DFT results

- amorphous InGaZnO4, O atom (bonded to 3 In and 1 Ga; to 2 In and 1 Ga without the defect; 2.08 Å from the defect) at an O vacancy holding one H (charge +1; as H on metal; the missing O was bonded to 3 In and 1 Ga; nearest metals In at 1.9 Å, In at 2.1 Å, Ga at 2.4 Å, In at 2.4 Å and Ga at 3.3 Å): LAK on r2SCAN geometries (remark: such values missed their lab check; a learned potential made the glass; includes a lasting rearrangement of the glass) quadrupole coupling C_Q of ¹⁷O -0.98 MHz